Simulation summary

Calculations on an O atom (bonded to 1 In, 1 Ga and 1 Zn; 2.78 Å from the defect) at an O vacancy holding one H (charge -1; as H on metal; the missing O was bonded to 1 In, 2 Ga and 1 Zn; nearest metals Ga at 1.8 Å, In at 2.5 Å, Ga at 2.5 Å, Zn at 2.7 Å and Zn at 2.9 Å) in underdense amorphous InGaZnO4 of density 5.53 g/cm³ with LAK on r²SCAN geometries (remark: such values missed their lab check; a learned potential made the glass; it may ionize in a larger cell; metals trap two of the electrons, and in HSE06 such forms are almost never as stable as charge +1; includes a lasting rearrangement of the glass) yield a ¹⁷O quadrupole coupling C_Q (eQV_zz/h) of 4.67 MHz.